First-principles data

DFT-PBEsol predicts that the band of the Si-O stretch of OH bonded to Si (mixed with the motion of the slab's own bonds; the lower in wavenumber of 2 such; one mode per cell) at the reacting site before the step O-HfCl3* + H2O2 → O-HfCl2(OOH)* + HCl (earlier: HfCl4 binds at O-H and loses Cl as HCl) on (101)-oriented alpha-cristobalite SiO2 with 4.9 Q3 Si-OH surface sites per nm² (1.6 nm² surface cell) (remark: such values missed their lab check in r2SCAN+rVV10) has a harmonic wavenumber of 909 1/cm.